{"formula": "C40 niobium digermanide", "case": "(0001) face, 6.8 Å slab", "xc": "r2SCAN meta-GGA", "density of states N(E) averaged over approximately E_F ± 0.2 eV [states/eV per atom]": 0.899}
{"formula": "YB2C2", "sg": "I4/mcm, no. 140", "xc": "TASK", "density of states N(E) averaged over approximately E_F ± 0.2 eV [states/eV per atom]": 0.145}